Calculated properties

compound, method, H-H distance (new bond in the second product) [Å], H-H Mayer bond order (new bond in the second product)
reaction of SiHCl₃ with CH₃CH₂OH to form SiCl₃OCH₂CH₃ and H₂ in the gas phase, ωB97X-D3(BJ), 0.76, 1.00